Simulation summary

| crystal | system | theory | remark | result |
|---|---|---|---|---|
| pristine TiN(100) | H2 adsorbed on a full inhibitor layer of hexafluoroacetylacetone (enol) (bound by Hhfac → C5HO2F6* + ½ H2; 2.8 per nm²), 1.78 nm² cell, gas at 10 Pa | transition-state theory on optB88-vdW//r2SCAN+rVV10 | r2SCAN+rVV10 missed its lab check on layers' densities and losses | log10 of the equilibrium site occupancy (fraction of sites) by the intact molecule at 250 °C, neglecting reactions -8.5 |
| bare Cu(111) slab | reaction HfCl4 → HfCl3* + Cl* at a full inhibitor layer of butylamine (bound by BuNH2 → C4H10N* + ½ H2; 6.1 per nm²), 1.48 nm² cell, gas at 10 Pa | transition-state theory on rev-vdW-DF2//r2SCAN+rVV10 | not checked against measurements; a product has no bond to the surface, and might desorb; an inhibitor lifts off the surface, over an unknown barrier; from a constrained structure, not a true saddle; includes a rearrangement of the surface; the inhibitors move aside, over an unknown barrier; the top may be a constrained point on the way into the layer; with estimated vibrations | base-10 logarithm of the reverse rate coefficient in s⁻¹ at 250 °C -4.4 |
| bare W(110) | reaction [C6H5N]H* + Mo(NtBu)2(NMe2)2 → [C6H5N]Mo(NtBu)2(NMe2)* + HNMe2 (Mo(NtBu)2(NMe2)2 = bis(tert-butylimido)bis(dimethylamido)molybdenum) at a full inhibitor layer of aniline (bound by aniline → C6H6N* + ½ H2; 2.7 per nm²), less one molecule per cell,, 1.48 nm² cell, gas at 10 Pa | transition-state theory on rev-vdW-DF2//r2SCAN+rVV10 | not checked against measurements; with estimated vibrations | log10(r_net / s⁻¹) per site at 150 °C, competing reactions neglected -2.6; log10(r_net / s⁻¹) per site at 250 °C, competing reactions neglected -3.4; log10(r_net / s⁻¹) per site at 350 °C, competing reactions neglected -3.9 |
| OH-terminated hexagonal La2O3(0001) at a coverage of 10.0 OH nm⁻² | reaction O-H* + Hf(NMe2)4 → O-Hf(NMe2)3* + HNMe2 (Hf(NMe2)4 = tetrakis(dimethylamido)hafnium) at a full inhibitor layer of butanethiol (bound by BuSH + OH* → C4H9S* + H2O; 5.8 per nm²), less one molecule per cell,, 1.20 nm² cell, gas at 10 Pa | transition-state theory on HSE06-D3(BJ)//r2SCAN+rVV10 | not checked against measurements; from a constrained structure, not a true saddle; the slab has a lower form; the surface has many forms, and lower ones may exist; with estimated vibrations | base-10 logarithm of the unimolecular rate constant from the adsorbed state in s⁻¹ at 250 °C -39.5 |
| β-Si3N4(0001) with 6.0 OH and 6.0 NH per nm², carrying the product of O-H* + Ru(dmpd)2 → O-Ru(dmpd)* + Hdmpd | reaction Ru(dmpd)* + H2 → RuH* + Hdmpd, 1.50 nm² cell, gas at 10 Pa | transition-state theory on HSE06-D3(BJ)//r2SCAN+rVV10 | not checked against measurements; a spin crossing wasn't calculated; the precursor's own reaction is doubtful; the product can fall back, so it assumes a further step that takes 1 s; the saddle may be that of another motion; the slab has a lower form | log10(r_net / s⁻¹) per site at 150 °C, competing reactions neglected -9.7; log10(r_net / s⁻¹) per site at 250 °C, competing reactions neglected -9.9; log10(r_net / s⁻¹) per site at 350 °C, competing reactions neglected -9.2; log10(r_net / s⁻¹) per site at 450 °C, competing reactions neglected -6.6 |
| amorphous HfO2 with 6.7 × 10¹⁴ F atoms/cm² | reaction MoO2Cl2 → MoO2Cl* + Cl* (with one of the surface's O pulled off it and onto the Mo in the product's settled form), 1.19 nm² cell | r2SCAN+rVV10 | this method missed its lab check on barriers; one patch of a glass that a learned potential made; the slab has a lower form | E_TS relative to the separated reactants -0.94 eV |
| α-cristobalite SiO2(101) slab with 4.9 Si-H terminations per nm² of surface | reaction Si-H* + Hf(MeCp)2Me(OMe) → Si-Hf(MeCp)2(OMe)* + CH4 (Hf(MeCp)2Me(OMe) = methoxo(methyl)bis(methylcyclopentadienyl)hafnium), 1.63 nm² cell | optB88-vdW//r2SCAN+rVV10 | r2SCAN+rVV10 missed its lab check on barriers | surface reaction barrier starting from the adsorbed state 1.80 eV; E_TS relative to the separated reactants 0.96 eV |
| bare Ru(10-10) slab | reaction Hf(NMe2)4 → Hf(NMe2)3* + NMe2* (Hf(NMe2)4 = tetrakis(dimethylamido)hafnium), 0.92 nm² cell | r2SCAN+rVV10 | this method missed its lab check on barriers; crowded by its periodic images; r2SCAN+rVV10's magnetism here may be an artefact | E_TS relative to the separated reactants -4.01 eV |